{"compound": "CoCuZnAl", "space_group": "Cmm2", "method": "r2SCAN meta-GGA", "volume [Å³/atom]": 12.1}
{"compound": "intermetallic Ir5LiAl4", "space_group": "P4/mmm, tetragonal", "method": "LAK", "remark": "doubtful: it includes the strain energy of another functional's geometry", "formation energy [eV/atom]": -0.93}
{"compound": "ordered PdSi0.5Ge0.5S4", "space_group": "P-1, triclinic", "method": "PET-OMAD-S+D3(BJ) (machine-learned potential)", "volume [Å³/atom]": 17.3}
{"compound": "MgBaSi (magnesium barium silicide)", "space_group": "P4/nmm, tetragonal", "method": "AM05", "formation energy [eV/atom]": 0.18}